Simulation summary

We ran r2SCAN+U on Sc3WO7 [C2221] and found that its average Bader charge of Sc is 2.13 e, its average Bader charge of W is 2.91 e and its average Bader charge of O is -1.33 e.
We ran r2SCAN+rVV10 on Tl₂CdBr₃Cl [Immm] and found that its density of states effective mass for electrons is 0.35 m0, its electron effective density of states (Nc) at 300 K is 5.3e+18 cm^-3, its energy difference between the first and second conduction bands is 1.83 eV, its m_h* is 0.85 m0, its effective hole mass for density of states calculations is 2.4 m0 and its effective density of states in the valence band at 300 K is 9.2e+19 cm^-3.
We ran r2SCAN shifted to the HSE06 gap on M-gadolinium niobate and found that its static refractive index n(0) is 2.12, its high-frequency dielectric constant is 4.50, its refractive index at 589 nm is 2.17, its birefringence Δn at long wavelengths is 0.103, its birefringence Δn at 589 nm is 0.113 and its Abbe coefficient is 36.
When Li₄GaRh₃O₈ [R3̄m] is calculated with DFT-r2SCAN, the hole eff. mass (ab plane) is 2.2 m0 and the c-axis hole effective mass is 4.5 m0.
We ran r2SCAN+rVV10 on C6H4BO2Cl [C2/c] and found that its splitting of the top two valence bands is 0.70 eV.
When ordered Zr₀.₂₅Ti₀.₇₅As [P3m1] is calculated with DFT-r2SCAN, the shortest Ti–As bond length is 2.53 Å and the shortest Zr–As bond length is 2.67 Å.
We ran DFT-r2SCAN on Ag₂CuGaSe₄ [I4̄] and found that its Im ε_inter at ħω = 0.5 eV is 35, its Im ε_inter at ħω = 0.75 eV is 26, its Im ε_inter at ħω = 1 eV is 9.9, its Im ε_inter at ħω = 1.25 eV is 4.8, its Im ε_inter at ħω = 1.5 eV is 2.4 and its Im ε_inter at ħω = 2 eV is 0.91.
When Fe₂Ni₉Ir [P4/mmm] is calculated with DFT-r2SCAN, the ΔH_f is -0.07 eV/atom.